First-principles data

vdW-DF3-opt2 gives tetragonal cesium iridium phosphide CsIrP (space group #129) a formation energy of -0.6 eV atom⁻¹. DFT-PBE predicts that tetragonal Cs-Pt compound CsPt (space group #123) (no spin) has a formation energy of 0.5 eV atom⁻¹. DFT-r2SCAN gives cubic thorium zirconium oxide Th3ZrO8 (space group #221) a formation energy of -4.0 eV atom⁻¹. r²SCAN+rVV10 predicts that tetragonal Ba-Ni-Pb compound BaNiPb3 (space group #107) has a formation energy of -0.4 eV atom⁻¹. DFT-r2SCAN gives K5Na(IO3)6 (space group P1) a formation energy of -1.0 eV atom⁻¹. DFT-r2SCAN gives tetragonal europium nickel germanide EuNi2Ge2 (space group #139) a formation energy of -0.6 eV atom⁻¹. DFT-r2SCAN gives SrNiF6 (space group R-3m) a formation energy of -2.7 eV atom⁻¹. r²SCAN+rVV10 predicts that orthorhombic GdTeI (space group #59) has a formation energy of -1.6 eV atom⁻¹.